First-principles data

Ge–Ge bond rupture on H₂O attack in aqueous medium (germanium represented by the cluster Ge(GeH$_3$)(OH)$_2$–GeH$_3$), 2 further explicit waters, in pure water, an alternative to the lowest path found, direct path with no adduct by r2SCAN-D4/SMD//B3LYP-D4 (remark: this method missed its lab check; ωB97M-V's barriers for Ge and SiGe are far above those from measured etch rates) -> overall free-energy barrier ΔG‡ (25 °C, largest climb from the reactants or any earlier minimum) 137.0 kJ/mol
Pd2Si (P-62m), Al on Si's site, the lowest of the inequivalent sites by RPBE on r2SCAN geometries (remark: not checked against measurements) -> dissolution energy of Al with elemental bulk Al and Si as reference states -0.47 eV
a 6-atom Cu cluster on bare Ge(100), with buckled dimers (p(2×2)), lowest form found, unreacted with the surface by PBEsol (remark: the same calculation in r2SCAN+rVV10 missed its lab check; an atom lies within the surface; rests on an intact structure that is metastable against reacting with the surface) -> E$_{form}$ per atom (vs. bulk metal) 0.65 eV, cluster binding energy per atom with respect to atoms in vacuum (> 0 if bound) 3.43 eV
wurtzite aluminum nitride, $\mathrm{Ga_{Al}}$-$\mathrm{C_{N}}$ associate, charge 0, spin 1/2, about C1 symmetry, nucleus: N with 4 Al at 1.89 to 1.92 Å, 3.01 Å from the atom with the most spin by r2SCAN on HSE06 geometries -> ¹⁴N nuclear quadrupole coupling constant 0.34 MHz, net unpaired spin inside the atomic Voronoi polyhedron 0.062 electrons
amorphous In-Ga-Zn oxide (In:Ga:Zn = 10:1:1), O atom (bonded to 3 In; 3.44 Å from the defect) at an O vacancy (charge 0; the missing O was bonded to 4 In; nearest metals In at 1.8 Å, In at 2.0 Å, In at 2.4 Å, In at 2.7 Å and In at 3.9 Å) by r2SCAN (remark: not checked against measurements; a learned potential made the glass; with the core hole its sign may differ) -> initial-state chemical shift of the O 1s binding energy from its mean in the defect-free film -0.45 eV, initial-state contribution to the O 1s binding energy shift, referenced to the same atom with no defect present 0.11 eV
wurtzite GaN (P63mc), K on Ga's site, charge +1, spin 3/2, about Cs symmetry, nucleus: N with 4 Ga at 1.94 to 1.95 Å, 2.87 Å from the atom with the most spin, mean of 3 alike by HSE06 (remark: a state with opposed spins is lower; the ground state is unsure) -> site-projected net spin of p character (PAW sphere) 0.035 electrons
HfO$_2$($\bar{1}$11) (monoclinic, hydroxylated, 2.3 terminal OH nm⁻² + 2.3 bridging OH nm⁻²), surface Hf atom (bonded to 6 O, and to F of the adsorbate; 1.6 Å below the adsorbate-free surface's top heavy atom) beside intact adsorbed SiMe3F, coverage 0.76 per nm² by HSE06 ΔSCF on r2SCAN+rVV10 geometries (remark: its lab check passed, but had no case like this; at best metastable, as a reacted form is lower; less sure for a transition metal in a compound) -> Hf 4f7/2 BE shift from the substrate signal 0.39 eV
reaction Ir(CH2CHCHCH2)(Cp)* + O* → Ir(CH2CHCHCH)(Cp)* + OH* on Ir(100) by harmonic transition-state theory on RPBE//rev-vdW-DF2 (remark: the path may rise further; a lower path, on which other bonds change too, may exist; only an estimate, as no saddle converged) -> log10 of the forward reaction rate per site in s⁻¹ at unit coverages and 200 °C 7.8, log10 of the forward reaction rate per site in s⁻¹ at unit coverages and 300 °C 8.6, log10 of the forward reaction rate per site in s⁻¹ at unit coverages and 400 °C 9.1, 300 °C reverse rate constant per site at unit coverages, log10(k/s⁻¹) -18.5
monoclinic zirconia (#14), $\mathrm{Ga_{Zr}}$-$\mathrm{Cl_{O}}$ associate, charge -1, spin 1/2, on the O site with 3 Zr at a mean 2.09 Å, about C1 symmetry, nucleus: Zr with 6 O at 2.12 to 2.29 Å and 1 Cl at 2.51 Å, with the most spin by PBEsol on HSE06 geometries (remark: this charge is never the stable one) -> net unpaired spin inside the atomic Voronoi polyhedron 0.270 electrons
4H-silicon carbide, $\mathrm{Sc_{Si}}$-$\mathrm{Sc_{Si}}$ associate, on the quasi-cubic site of Si and the quasi-cubic site of Si, net spin 0 μB at charge 0 and 1 μB at charge -1, in a metastable form at charge -1 by DD-r2SCAN (remark: the spin is unsure; may be a broken-symmetry spin state) -> mass-weighted structural difference ΔQ = (Σ m$_i$ ΔR_i²)^½ between charge states 0 and -1 1.10 amu^½ Å, largest atom displacement on changing charge state, 0/-1 0.14 Å
amorphous gallium zinc oxide with an atomic Ga:Zn ratio of 2:1, O atom (bonded to 3 Ga; 3.33 Å from the defect) at an O vacancy (charge +2; the missing O was bonded to 2 Ga and 1 Zn; nearest metals Ga at 1.9 Å, Ga at 2.1 Å, Zn at 2.5 Å, Ga at 3.4 Å and Ga at 3.5 Å) by HSE06 on r2SCAN geometries (remark: such values missed their lab check; a learned potential made the glass) -> ¹⁷O QCC (C_Q) 4.61 MHz
amorphous In-Ga oxide (In:Ga = 1:5), Ga atom (bonded to 6 O at 1.86 to 2.29 Å), defect-free, quenched sample 8 by r2SCAN (remark: such values missed their lab check; a learned potential made the glass) -> C_Q (e²qQ/h) of ⁷¹Ga -14.3 MHz, electric field gradient asymmetry parameter 0.66
wurtzite AlN with Ga on 4.17% of the cation sites and Lu on 4.17% of the cation sites, stress-free, one quasi-random Al44Ga2Lu2N48 cell, lowest unconstrained path found for polarization reversal in 48 formula units by r2SCAN+rVV10 -> volume per cation site at the transition state 21.68 Å^3, transition-state c/a ratio 1.615, theoretical energy gap (at the transition state) 4.1 eV
amorphous indium gallium oxide with an atomic In:Ga ratio of 2:1, Ga atom (bonded to 4 O; 3.23 Å from the defect) at an O vacancy (charge +2; the missing O was bonded to 1 In and 2 Ga; nearest metals Ga at 2.1 Å, Ga at 2.2 Å, In at 2.3 Å, Ga at 3.2 Å and In at 3.5 Å) by r2SCAN (remark: not checked against measurements; a learned potential made the glass; without the cell's charged background, about 0.2 eV higher per unit of positive charge; with the core hole its sign may differ) -> initial-state chemical shift of the Ga 1s binding energy from its mean in the defect-free film -0.03 eV, initial-state contribution to the Ga 1s binding energy shift, referenced to the same atom with no defect present 0.08 eV
monoclinic BiSbTe$_3$ (#10), $\mathrm{N_{i}}$, an ordered alloy, with the pure elements as reservoirs by r2SCAN+rVV10 with HSE06 band edges (remark: an unsure finite-size correction; a lower state may be missing; not checked against measurements) -> E$_{form}$ (E$_F$ at midgap) 2.25 eV, defect charge state q (E$_F$ at midgap) -1 e
hexagonal Ta$_2$AlC (#194), $\mathrm{Mn_{Ta}}$ by PBEsol on r2SCAN geometries -> local magnetic moment on Mn 2.36 Bohr magnetons